Simulation summary

At the transition-state theory on HSE06-D3(BJ)//r2SCAN+rVV10 level, the reaction Al-O-H* + Zr(NMe2)4 → Al-O-Zr(NMe2)3* + HNMe2 (next cycle's ligand exchange; following O-H* + AlMe3 → O-AlMe2* + CH4 and then O-AlMe2* + H2O → O-AlMe(OH)* + CH4 and then O-AlMe(OH)* + H2O → O-Al(OH)2* + CH4; the grafted Al is bonded to one O and one OH of the surface) on (101) face of α-cristobalite (SiO2) bearing 4.9 single silanols (≡Si–OH) per square nanometre (computational cell spanning 1.63 nm^2) (remark: r2SCAN+rVV10 missed its lab check on barriers; a lower path may exist; other bonds change too; the products lie above the transition state; the starting surface has a lower form) shows a log10 k for the surface reaction of the adsorbed reactant (k in s⁻¹, 100 °C) of 6.5, a log10 k for the surface reaction of the adsorbed reactant (k in s⁻¹, 200 °C) of 7.9, a log10 k for the surface reaction of the adsorbed reactant (k in s⁻¹, 300 °C) of 8.9 and a log10 k for the surface reaction of the adsorbed reactant (k in s⁻¹, 400 °C) of 9.5. At the transition-state theory on r2SCAN+rVV10 level, the reaction Si3H8(g) + H* → SiH3* + Si2H6(g) (exchange with a surface group; the molecule's Si atom gives one of its own H atoms to the leaving group, and takes the surface's) at a surface Si atom on H-terminated Si(001)-(2×1) under +1.5% in-plane strain (2.44 nm² simulation cell) (remark: not checked against measurements) shows a log10 k (s⁻¹) for barrier crossing from the adsorbed state, 800 °C of 4.1 and a log10 k (s⁻¹) for barrier crossing from the adsorbed state, 1000 °C of 5.6. According to transition-state theory on rev-vdW-DF2//r2SCAN+rVV10, the reaction SnH4(g) → SnH3* + H* (dissociative adsorption) at neighbouring atoms of two dimers in one row (bare Ge and bare Ge) on clean Si(001)-(2×1) (2.36 nm² simulation cell) (remark: r2SCAN+rVV10 missed its lab check on barriers; a barrierless path may exist; a state with two lone dangling bonds may have a lower, spin-polarized form) has a log10 k (s⁻¹) for barrier crossing from the adsorbed state, 400 °C of 9.4 and a log10 k (s⁻¹) for barrier crossing from the adsorbed state, 600 °C of 9.9. At the transition-state theory on HSE06-D3(BJ)//r2SCAN+rVV10 level, the reaction Ta-N-H* + BCl3 → Ta-N-BCl2* + HCl (next cycle's ligand exchange; following N-H* + TaCl5 → N-TaCl4* + HCl and then N-TaCl4* + NH3 → N-TaCl3(NH2)* + HCl and then N-TaCl3(NH2)* + NH3 → N-TaCl2(NH2)2* + HCl and then N-TaCl2(NH2)2* + NH3 → N-TaCl(NH2)3* + HCl and then N-TaCl(NH2)3* + NH3 → N-Ta(NH2)4* + HCl; the grafted Ta is bonded to one NH of the surface) on β-phase Si3N4(0001) at coverages of 6.0 NH2 nm⁻² and 6.0 NH nm⁻² (computational cell spanning 1.50 nm^2) (remark: r2SCAN+rVV10 missed its lab check on barriers; the products lie above the transition state) shows a log10 k for the surface reaction of the adsorbed reactant (k in s⁻¹, 100 °C) of 0.0, a log10 k for the surface reaction of the adsorbed reactant (k in s⁻¹, 200 °C) of 2.7, a log10 k for the surface reaction of the adsorbed reactant (k in s⁻¹, 300 °C) of 4.4 and a log10 k for the surface reaction of the adsorbed reactant (k in s⁻¹, 400 °C) of 5.6. According to transition-state theory on RPBE//r2SCAN+rVV10, the reaction H* + H* → H2(g) (recombinative desorption) at facing atoms of two dimer rows (Ge-H and Ge-H) on otherwise clean Ge(001)-(2×1) surface (2.56 nm² simulation cell) (remark: r2SCAN+rVV10 missed its lab check on barriers) has a log10 of the rate coefficient for crossing the barrier, in s⁻¹, at 300 °C of 0.8, a log10 of the rate coefficient for crossing the barrier, in s⁻¹, at 400 °C of 2.7 and a log10 of the rate coefficient for crossing the barrier, in s⁻¹, at 500 °C of 4.1.